First-principles data

At the PBE0-D3(BJ) level, the gas-phase reaction ScHCl2 → ScCl2 + H shows a Sc-H distance to the leaving ligand in the reactant of 1.794 Å, a total Wiberg-Mayer bond order to the leaving ligand of 0.80, a relaxed force constant of the bond that breaks of 150 N/m, a Bader charge on the leaving ligand in the reactant of -0.59 e and an electronic dissociation energy to unrelaxed fragments of 286 kJ/mol.
At the PBE0-D3(BJ) level, the gas-phase reaction ScH3 → ScH2 + H shows a Sc-H distance to the leaving ligand in the reactant of 1.818 Å, a total Wiberg-Mayer bond order to the leaving ligand of 0.81, a relaxed force constant of the bond that breaks of 141 N/m, a Bader charge on the leaving ligand in the reactant of -0.64 e and an electronic dissociation energy to unrelaxed fragments of 290 kJ/mol.